The reaction Hf(NMe2)4 → HfC8H24N4(H)* (in which the surface's O-H bond parts, with what it took from the surface in brackets; Hf(NMe2)4 = tetrakis(dimethylamido)hafnium) at a full inhibitor layer of 3-hexyne (bound by hexyne + H* → C6H11*; 2.5 per nm²), less one molecule per cell, on OH-terminated amorphous HfO2 (6.7 OH nm⁻²) (1.19 nm² supercell) was studied in r²SCAN+rVV10 (remark: an unconfirmed saddle; one patch of a glass that a learned potential made), where its transition-state N–H distance (reacting atoms) equals 1.30 angstrom and its transition-state O–H distance (reacting atoms) equals 1.22 angstrom.